Calculated properties

Formula	Symmetry	Theory	Result
Rb3In(IO3)6	P-1	HSE06	theoretical E_g^dir 4.38 eV; theoretical band gap including spin-orbit coupling 4.16 eV; theoretical direct band gap with SOC 4.33 eV
Ca2MnSe3	Pnma	HSE06	theoretical E_g^dir 2.72 eV